{"compound": "NiSi2 on 6H-SiC(0001)", "method": "r2SCAN with HSE06 band edges", "remark": "this method failed its lab check", "electron barrier [eV]": 0.84, "hole barrier [eV]": 2.06, "expt.": "NiSi2 on SiC (6H): Schottky barrier for electrons = 0.4 eV (300 K, n-type, I-V)"}
{"compound": "Si₂N₂O(110) (Cmc2₁)/Cu(100) (Fm3̄m)", "method": "r2SCAN+rVV10", "remark": "an idealized interface; this method failed its lab check", "inverse interface capacitance with relaxed ions [m²/F]": -1.4, "added equivalent oxide thickness with relaxed ions [Å]": -0.5}
{"compound": "Au₂Pb/SiGe(100) stack", "method": "r2SCAN meta-GGA", "interface energy [J/m²]": 0.45}
{"compound": "Mo₂GaC(0001) (P6₃/mmc)/Ti₃O(0001) (P3̄1c)", "method": "r2SCAN+rVV10", "work of separation [J/m²]": 5.76, "shortest distance across [Å]": 2.77, "contact potential [eV]": 0.16}
{"compound": "Mg0.125Cd0.0625Zn0.8125O/Zn0.9375Mg0.0625O heterojunction, pseudomorphic on Zn0.9375Mg0.0625O(0001)", "method": "HSE06+SOC", "electron barrier from the first layer into the second [eV]": 0.085, "calculated first layer's gap [eV]": 2.533, "calculated second layer's gap [eV]": 2.606}
{"compound": "amorphous Zr0.7Si0.3O2 on 4H-SiC", "method": "r2SCAN with hybrid band edges", "remark": "a learned potential made the glass", "hole barrier [eV]": 2.203}
{"compound": "ScB₁₂/4H-SiC(0001̄) stack", "method": "r2SCAN with HSE06 band edges", "remark": "this method failed its lab check", "electron barrier [eV]": 2.02, "hole barrier [eV]": 1.12}
{"compound": "Au(001) on W5Si3(101) (W5Si3 structure)", "method": "r2SCAN+rVV10", "work of separation [J/m²]": 2.95, "work of adhesion (at most twice the metal's surface energy) [J/m²]": 2.79, "contact angle [degrees]": 0, "spacing [Å]": 1.84}
{"compound": "crystalline Ta deposited on amorphous HfSiO₄, with 4.5 interfacial O atoms per nm²", "method": "r2SCAN meta-GGA", "remark": "a learned potential made the glass; this method failed its lab check", "effective work function [eV]": 4.090}
{"compound": "KCl(100) (Fm3̄m)/Mg₃Sb₂(101̄1) (P3̄m1) interface", "method": "r2SCAN+rVV10 with HSE06 band edges", "valence offset (film less substrate) [eV]": -4.50, "conduction offset (film less substrate) [eV]": 1.58}
{"compound": "BaHfN₂(001) (P4/nmm)/ZnS(110) (F4̄3m) interface", "method": "r2SCAN+rVV10 with HSE06 band edges", "valence offset (film less substrate) [eV]": 3.10, "conduction offset (film less substrate) [eV]": 1.84}
{"compound": "Ga(010) on SiO2(100) (rutile structure)", "method": "r2SCAN+rVV10 with HSE06 band edges", "electron barrier [eV]": 2.40}
{"compound": "WB₂(101̄2) (P6₃/mmc)/Ba₂TiO₄(001) (P2₁/c) stack", "method": "r2SCAN+rVV10 with HSE06 band edges", "remark": "this method failed a lab check: a barrier's change between two metals on one substrate", "electron barrier [eV]": 2.74, "hole barrier [eV]": 3.03}
{"compound": "Pm-3m SrTiO3(100) on P4/nmm BiOF(001)", "method": "r2SCAN+rVV10", "work of separation [J/m²]": 1.55, "shortest distance across [Å]": 2.06, "interface dipole [eV]": 0.54}
{"compound": "P4/mmm K2PtCl4(100) on Fdd2 Ag2O3(110)", "method": "r2SCAN+rVV10", "work of separation [J/m²]": 0.51, "shortest distance across [Å]": 2.53, "interface dipole [eV]": -2.62}
{"compound": "S in place of Si at the interface of Ti5Si3(0001) on Si(111)", "system": "0.49×10¹⁴ per cm²", "method": "r2SCAN meta-GGA", "remark": "another sort of site lies lower; the contact is strongly strained; an idealized interface; this method failed its lab check", "segregation energy (from the interior of Si) [eV]": -3.61, "segregation energy (from the interior of Ti5Si3) [eV]": -1.47}
{"compound": "InGaAs₂(001) (P4̄m2) [zincblende (100)]/CaMg₂As₂(101̄1) (P3̄m1) interface", "method": "r2SCAN+rVV10 with HSE06 band edges", "valence offset (film less substrate) [eV]": 0.26, "conduction offset (film less substrate) [eV]": -1.02}
{"compound": "Mo(100) (Im3̄m)/AlInN₂(010) (Pmc2₁) [wurtzite (10-10)]", "method": "r2SCAN+rVV10", "shortest distance across [Å]": 2.03, "interface dipole [eV]": -0.23}
{"compound": "NiSb₂(010) (Pnnm)/Ag₂MoO₄(110) (Fd3̄m)", "method": "r2SCAN+rVV10", "shortest distance across [Å]": 1.91, "interface dipole [eV]": -0.66}
{"compound": "Pt₃Ge(101) (I4/mcm)/TiO₂(101) (P4₂/mnm) stack", "method": "r2SCAN+rVV10 with HSE06 band edges", "remark": "this method failed a lab check: a barrier's change between two metals on one substrate", "electron barrier [eV]": 0.58, "hole barrier [eV]": 2.80}
{"compound": "BaF₂(111) (Fm3̄m)/RuAl(111) (Pm3̄m)", "method": "r2SCAN+rVV10", "remark": "this method missed its lab check", "static permittivity of the film's bulk crystal along the normal": 7.33, "electronic permittivity of the film's bulk crystal along the normal": 2.30}
{"compound": "Tm(0001) (P6₃/mmc)/Ni₃Sn₄(201̄) (C2/m)", "method": "r2SCAN+rVV10", "work of separation [J/m²]": 3.10, "shortest distance across [Å]": 2.55, "contact potential [eV]": -0.92}
{"compound": "Co with C in solid solution (750 K)", "method": "r2SCAN meta-GGA", "free energy of segregation to grain boundaries [eV]": -0.913, "segregation energy at the deepest site [eV]": -1.055, "volume added per dissolved atom [Å³]": 4.664}
{"compound": "Zr₃Al₃C₅(0001) (P6₃/mmc)/CaNb₂O₆(100) (Pbcn) stack", "method": "r2SCAN+rVV10 with HSE06 band edges", "remark": "this method failed a lab check: a barrier's change between two metals on one substrate", "electron barrier [eV]": 0.92, "hole barrier [eV]": 4.37}